Computed values

According to r2SCAN+rVV10 shifted to the HSE06 gap, C8H16Cl2O4Pu in P-1 has a refractive index at 589 nm (at 29° from b) of 1.72, a refractive index at 589 nm (at 48° from a) of 1.74 and a refractive index at 589 nm (at 36° from c) of 1.79. According to r2SCAN shifted to the HSE06 gap, La3SmN4 in P2/c has a refractive index at 589 nm (at 34° from a) of 2.65, a refractive index at 589 nm (at 54° from c) of 2.70 and a refractive index at 589 nm (along b) of 2.71. At the r2SCAN shifted to the HSE06 gap level, NaPtUS3 in Cmcm shows a refractive index at 589 nm (along a) of 2.82, a refractive index at 589 nm (along b) of 2.71 and a refractive index at 589 nm (along c) of 2.81. At the r2SCAN+rVV10 shifted to the HSE06 gap level, C5H5N5 in P21/c shows a refractive index at 589 nm (perpendicular to the ab plane) of 1.59, a refractive index at 589 nm (along a) of 1.88 and a refractive index at 589 nm (along b) of 1.90. At the r2SCAN+rVV10 shifted to the HSE06 gap level, NaSr2InCl8 in P2/m shows a refractive index at 589 nm (at 11° from c) of 1.70, a refractive index at 589 nm (at 10° from a) of 1.70 and a refractive index at 589 nm (along b) of 1.72. According to r2SCAN+rVV10 shifted to the HSE06 gap, CdB12H12 in Cc has a refractive index at 589 nm (at 3° from c) of 1.91, a refractive index at 589 nm (nearly perpendicular to the bc plane) of 1.97 and a refractive index at 589 nm (along b) of 1.99. At the r2SCAN+U shifted to the HSE06 gap level, InMoO4 in P21/c shows a refractive index at 589 nm (at 5° from c) of 2.44, a refractive index at 589 nm (along b) of 2.73 and a refractive index at 589 nm (nearly perpendicular to the bc plane) of 2.94. According to r2SCAN shifted to the HSE06 gap, Bi3BS6 in Cmc21 has a refractive index at 589 nm (along a) of 4.04, a refractive index at 589 nm (along b) of 3.94 and a refractive index at 589 nm (along c) of 4.12.